Calculated properties

formula & symmetry & functional & average volume per atom [Å³/atom] \\
\hline
IrNi4La2Sb3 & P-4m2 & DFT (r2SCAN) & 19.3 \\